With HSE06, we obtain for BiSc3O6 [Ia-3] an E_f of -2.98 eV per atom.
Calculations on Ca15Eu(O2)16 [C2] with r2SCAN yield an E_f of -2.11 eV per atom.
Calculations on NaCo2As2 [I4/mmm] with r2SCAN yield an E_f of -0.30 eV per atom.
Calculations on KSi8As3 [C2/m] with r2SCAN yield an E_f of -0.16 eV per atom.
Calculations on MgSc2Te4 [R-3m] with r2SCAN+rVV10 yield an E_f of -1.27 eV per atom.
Calculations on Cs20As4PoS15F8 [Cm] with HSEsol yield an E_f of -1.52 eV per atom.
With r2SCAN, we obtain for Co4Rh5Zn [P4/mmm] an E_f of -0.05 eV per atom.
Calculations on Bi2Ge2O7 [C2/m] with r2SCAN yield an E_f of -1.58 eV per atom.
Calculations on CoZr2PTe2 [R-3m] with r2SCAN yield an E_f of -0.95 eV per atom.
Calculations on Cs4In3AlSi2P8 [I222] with r2SCAN+rVV10 yield an E_f of -0.52 eV per atom.
Calculations on Zn2Ti5N4 [R-3m] (treated as non-magnetic) with r2SCAN yield an E_f of -1.47 eV per atom.
With r2SCAN, we obtain for SrLaScGeO6 [R3] an E_f of -3.18 eV per atom.